DFT results

1. SrCuTeF in P4/nmm, Sr on Cu's site, in the growth that favours it most: r2SCAN with HSE06 band edges formation energy for E_F in the middle of the band gap 3.98 eV
2. Ba2Mn2OSe2F2 in I4/mmm, no. 139, (103) face, MnO termination above Se, from the bulk band edges: r²SCAN ionization potential 3.78 eV
3. Ca4PdO6 in R-3c, no. 167: r²SCAN volume 12.6 Å³ per atom
4. Ca5TeSe4 in I4/m, (110) surface, ending in CaSe over CaSe and CaSe, from the bulk band edges: HSE06 electron affinity χ 2.26 eV
5. MgTi3N4 in Cmmm, no. 65, (110) face, a half layer of MgTi termination above 2 N: r²SCAN shift of the outer Ti atoms toward the vacuum, relative to the slab midplane -0.31 angstrom, shift of the outer Mg atoms toward the vacuum, relative to the slab midplane -0.04 angstrom
6. samarium borate in P-1, no. 2, native O interstitial: HSE06 (remark: further charges may be stable; 4f levels left out) charge-state transition level (0/2−) referenced to the VBM 2.32 eV, charge-state transition level (0/2−) under the CBM 4.65 eV
7. α-stannous oxide, pair made of a missing O atom and a F-for-O substitution: r²SCAN binding energy (positive means attraction) for (F_O–v_O)³⁺ from F_O⁺ + v_O²⁺ -0.22 eV, binding energy (positive means attraction) for (F_O–v_O)⁺ from F_O⁺ + v_O⁰ -0.01 eV
8. V3MoS8 in Cm, no. 8, (100) face, 2 S termination above VMo and, on the other side, 2 S termination above 2 V: r2SCAN+rVV10 mean specific surface energy 0.19 J m⁻², energy per unit area to cleave the crystal 24.3 meV Å⁻², mean direction-averaged surface stress (tensile positive) 0.1 N/m
9. TlNdS2 in R-3m, no. 166, missing S atom: r2SCAN+rVV10 with HSE06 band edges E_ZPL (electron capture, initial charge +2) 1.21 eV, Franck–Condon shift for electron capture at charge +2 0.42 eV, average vibrational quantum for electron capture by a centre of charge +2 15 meV, lower limit on the Huang–Rhys factor for electron capture by a center of charge +2 27.1, classical ΔE_b for nonradiative electron capture at charge +2 0.38 eV, emission peak energy for radiative electron capture in charge state +2 0.79 eV
10. CaSi3 in I4/mmm, no. 139, (001) face, a half layer of Ca termination above Ca: r²SCAN electron work function 2.32 eV
11. double perovskite Ba2TmNbO6, missing Tm atom: r2SCAN with HSE06 band edges number of unpaired electrons outside 4f shells in charge state +3 0.00, number of unpaired electrons outside 4f shells in charge state +2 1, number of unpaired electrons outside 4f shells in charge state +1 0.00, number of unpaired electrons outside 4f shells in charge state -3 0.00
12. tetragonal barium tungstate, Nb-for-W substitution: r2SCAN with HSE06 band edges (remark: further charges may be stable) charge-state transition level (0/−) referenced to the VBM 1.88 eV, charge-state transition level (0/−) under the CBM 4.44 eV